formula; space group; system; theory; maximum atom-resolved spin moment [μB]
PtS4V; P-3m1, no. 164; -; DFT (LDA); 0.915
C14H20CuF12N2O2; P2/c, no. 13; under 1.5 GPa; DFT (r2SCAN); 0.617